According to r²SCAN+rVV10, AlSbTeSe2 [Pnma] has a formation energy of -0.5 eV/atom. At the r²SCAN+U level, ordered Na2.5Li1.5FeO5 [P-1] shows a formation energy of -1.5 eV/atom. At the r²SCAN level, La3NbSb5 [P63/mcm] shows a formation energy of -1.1 eV/atom. At the r²SCAN+rVV10 level, Rb2Mn3S4 [Ibam] shows a formation energy of -1.3 eV/atom. At the GGA-PBE level, SrW2P2 [I4/mmm] shows a formation energy of -0.5 eV/atom. According to r²SCAN, Mo2CrB2 [P4/mbm] has a formation energy of -0.4 eV/atom. According to r²SCAN, CsCl-type LiF has a formation energy of -2.9 eV/atom. In the lab, LiF (rock-salt, Fm-3m) shows a formation enthalpy of -146.3 kcal/mol. At the r²SCAN+U level, KVO3 [Cmcm] shows a formation energy of -2.4 eV/atom. Measurements on KVO3 (orthorhombic, Pbcm) find a formation enthalpy of -1170 kJ/mol. According to r²SCAN, ScSbTe [P4/nmm] has a formation energy of -1.0 eV/atom. At the optB86b-vdW level, PbO [R3m] shows a formation energy of -1.1 eV/atom. Experiment gives PbO (litharge (red), P4/nmm) a formation enthalpy of -219 kJ/mol (298.15 K). At the GGA-PBE level, Te [Pm-3m] shows a formation energy of 0.0 eV/atom. Experiment gives Te (amorphous) a formation enthalpy of 2.7 kcal/mol, or 0.117 eV/atom (298 K, amorphous precipitate). At the r²SCAN+rVV10 level, ScIBr [I4/m] shows a formation energy of -1.5 eV/atom. According to r²SCAN, GdPtAl [Pnma] has a formation energy of -1.2 eV/atom. According to r²SCAN, Ca2EuB6 [P6/mmm] has a formation energy of -0.2 eV/atom. According to HSE06, LiMnPO4 [Pna21] has a formation energy of -2.4 eV/atom. According to r²SCAN, NaCoPt2O6 [P63/mcm] has a formation energy of -1.0 eV/atom. At the GGA-PBE level, HfCuGa [P-6m2] shows a formation energy of -0.4 eV/atom. According to r²SCAN, La7As8 [R-3] has a formation energy of -1.5 eV/atom. According to GGA-PBE, Mg2Pt2Sn [P3m1] has a formation energy of -0.7 eV/atom. At the r²SCAN level, ordered Sr0.5Ca1.5Sn [I-42d] shows a formation energy of -0.7 eV/atom. According to GGA-PBEsol, MnAsO4·H2O [C2/c] has a formation energy of -1.3 eV/atom. At the r²SCAN+rVV10 level, TlInSeS [P63mc] shows a formation energy of -0.7 eV/atom. According to GGA-PBE, TlBOF2 [Pnma] has a formation energy of -2.3 eV/atom. According to GGA-PBE, DyNi4B4 [P42/nmc] has a formation energy of -0.4 eV/atom.